Mg2Hf4CN in P-3m1, no. 164; r2SCAN; density of states at the Fermi level with spin-orbit coupling 0.46 per eV per atom; E_coh (SOC) 5.73 eV/atom
Cr5Ir in Cmmm; r2SCAN; density of states at the Fermi level with spin-orbit coupling 0.65 per eV per atom; E_coh (SOC) 3.99 eV/atom
Sr2IrSi2 in C2/m, no. 12; r2SCAN; density of states at the Fermi level with spin-orbit coupling 0.34 per eV per atom
Ba5P5I3 in C2/m, no. 12; r2SCAN+rVV10; density of states at the Fermi level with spin-orbit coupling 0.14 per eV per atom